DFT results

DFT-PBEsol predicts that C3 Ge1 Si2 (P3m1) (on the lattice of PbSi2C3) has an incompressibility of 104 GPa. Experimentally, CdTiO3 (phase not stated) has a bulk modulus of 214 GPa. DFT-PBEsol gives cadmium titanium oxide (CdTiO3) (R3c) an incompressibility of 149 GPa. SevenNet-0 (machine-learned potential) gives Al1 In3 O6 (R32) (R3 order with 38% unlike pairs) an incompressibility of 161 GPa. MACE-MPA-0 (machine-learned potential) gives Al2 Ga1 In1 Se6 (Pm) an incompressibility of 24 GPa. MEAM (force field) gives MnFe2 (Cmmm) an incompressibility of 157 GPa. DFT (LDA) gives Ga2 S1 Se1 (P-3m1) an incompressibility of 35 GPa. PET-MAD-S 1.6 (machine-learned potential) gives Cd2 Sn2 Ti2 Zr1 (Fmmm) an incompressibility of 95 GPa. DFT-PBEsol gives zinc germanium dinitride (ZnGeN2) (P3m1) an incompressibility of 161 GPa. PET-OMat-S (machine-learned potential) gives Cu1 Ru1 (Pm-3m) (on the lattice of TiRu) an incompressibility of 102 GPa. PET-OMat-S (machine-learned potential) predicts that Hg3Zn2S3Se2 (Cm) has an incompressibility of 52 GPa. EAM (force field) gives Ag3 Pt1 (Pnnm) an incompressibility of 137 GPa. MACE-MPA-0 (machine-learned potential) gives Cd2Sn3O8 (C2/m) an incompressibility of 105 GPa. DFT-PBEsol predicts that Cd2Ta2O7 (Fd-3m) has an incompressibility of 167 GPa. SevenNet-l3i5 (machine-learned potential) predicts that B3 C5 K1 (Amm2) has an incompressibility of 86 GPa. DFT-PBEsol predicts that Ag1 Au1 Cd2 (Fm-3m) has an incompressibility of 109 GPa. PET-MAD-S 1.6 (machine-learned potential) gives Ge5 N8 Sn1 (I-4) an incompressibility of 187 GPa. MACE-MPA-0 (machine-learned potential) gives Nb1 O8 Ta1 V2 (C2/m) an incompressibility of 178 GPa. PET-OMat-S (machine-learned potential) predicts that Hf1 W1 (Cmmm) has an incompressibility of 169 GPa. SevenNet-0 (machine-learned potential) gives RuFeAl2 (P4/mmm) an incompressibility of 145 GPa. PET-OMAD-S (machine-learned potential) gives Nb1 Se3 Ta1 (P21/m) an incompressibility of 85 GPa. DFT-PBE predicts that trilithium arsenide (Li3As) (Pm-3m) has an incompressibility of 36 GPa. DFT (LDA) gives Ni2 Sn1 (P63/mmc) an incompressibility of 188 GPa. DFT-PBE gives Pb1 Zn1 (Pm-3m) an incompressibility of 43 GPa. PBE+D3(BJ) gives Br2 Lu1 O2 Sc1 (P4mm) an incompressibility of 42 GPa. Experimentally, TiN (Fm-3m) has a bulk modulus of 292 GPa. CHGNet 0.3.0 (machine-learned potential) gives rock-salt titanium mononitride (Fm-3m) an incompressibility of 252 GPa. PBE+D3(BJ) predicts that S2 Se2 Ta1 W1 (P-6m2) has an incompressibility of 59 GPa. Stillinger-Weber (force field) gives Cd6 S5 Se1 (Cm) an incompressibility of 60 GPa. DFT-r2SCAN gives Nb1 W1 (Pm-3m) an incompressibility of 242 GPa. SevenNet-0 (machine-learned potential) gives In6 Ir1 O8 Sn2 (Fm-3m) an incompressibility of 96 GPa. DFT-PBE gives Al2 As3 In1 (Cmc21) an incompressibility of 61 GPa. PET-OMat-S (machine-learned potential) predicts that BaZrInSi2 (Cmmm) has an incompressibility of 53 GPa. PET-OMat-S (machine-learned potential) gives CrFeNi2P2 (P-62m) an incompressibility of 179 GPa.